Simulation summary

Q: What does transition-state theory on rev-vdW-DF2//r2SCAN+rVV10 (no better than guessing on published processes) give for the initial uptake of bis(ethylcyclopentadienyl)ruthenium after the inhibitor hexamethyldisilazane (100 Pa; a layer with a one-molecule gap in each cell wherever it stays) on bare TiN(100) surface relative to an amorphous Si3N4 surface with NH2 and NH densities of 4.3 and 4.3 nm⁻² (P_prec = 10 Pa) (remark: this method missed its lab check on sticking probabilities; first steps on ideal surfaces, not a film's selectivity; one patch of a glass that a learned potential made; the limits are for a further step that takes 1 s or no time; the slab has a lower form; this approach missed its lab check on selectivity; uptake on Si3N4 is rough; uptake on TiN(100) is rough)?
A: The lower limit of lg(r_TiN(100)/r_Si3N4) at 150 °C is 14.8, the lower limit of lg(r_TiN(100)/r_Si3N4) at 250 °C is 12.1, the lower limit of lg(r_TiN(100)/r_Si3N4) at 350 °C is 10.2, the upper bound of the log10 uptake-rate ratio of TiN(100) to Si3N4 at 150 °C is 18.7, the upper bound of the log10 uptake-rate ratio of TiN(100) to Si3N4 at 250 °C is 15.2 and the upper bound of the log10 uptake-rate ratio of TiN(100) to Si3N4 at 350 °C is 12.9.